Calculated properties

r2SCAN with a full core hole gives an O atom (neighbours Zn at 1.92 Å (which has 4 O), Zn at 2.08 Å (4 O), In at 2.16 Å (5 O), In at 2.28 Å (5 O); 3.24 Å from the defect) at an O vacancy (charge +2; the missing O was bonded to 1 In, 1 Ga and 1 Zn; nearest metals In at 2.6 Å, Zn at 2.7 Å, Zn at 2.8 Å, Ga at 2.9 Å and In at 3.1 Å) in a-InGaZnO$_4$ obtained at a quenching rate of 270 K ps⁻¹ (broadening of 1 eV, energy axis shifted so the ZnO peak matches experiment) (remark: such values missed their lab check; a learned potential made the glass; includes a lasting rearrangement of the glass) an onset of the O K-edge absorption (where the cross-section reaches 0.25 Mb) of 531.66 eV, a centroid of the O K-edge absorption (over 528 to 548 eV) of 538.37 eV, a peak energy of the O K-edge absorption (1st of 3 peaks) of 534.2 eV, a peak energy of the O K-edge absorption (2nd of 3 peaks) of 537.6 eV and a peak energy of the O K-edge absorption (3rd of 3 peaks) of 546.0 eV. r2SCAN with a full core hole gives a hydroxyl's O at interstitial H (charge +1) in In-Zn-O in the amorphous phase (In:Zn at. ratio 1:2) (remark: such values missed their lab check; a learned potential made the glass; some sites aren't minima in HSE06; some sites include a lasting rearrangement of the glass) an onset of the O K-edge absorption (where the cross-section reaches 0.25 Mb, with 1 eV broadening, calibrated to ZnO's measured peak, mean over 27 sites) of 533.35 eV, an onset of the O K-edge absorption (where the cross-section reaches 0.25 Mb, with 1 eV broadening, calibrated to ZnO's measured peak, lowest of 27 sites) of 532.73 eV, an onset of the O K-edge absorption (where the cross-section reaches 0.25 Mb, with 1 eV broadening, calibrated to ZnO's measured peak, highest of 27 sites) of 533.84 eV, a scatter (1σ) of the onset of the O K-edge absorption (over 27 sites) of 0.29 eV, an onset of the O K-edge absorption (where the cross-section reaches 0.25 Mb, with 1 eV broadening, calibrated to ZnO's measured peak, mean over the 3 sites where it's bonded to 2 In) of 533.01 eV and an onset of the O K-edge absorption (where the cross-section reaches 0.25 Mb, with 1 eV broadening, calibrated to ZnO's measured peak, mean over the 6 sites where it's bonded to 2 In and 1 Zn) of 533.36 eV.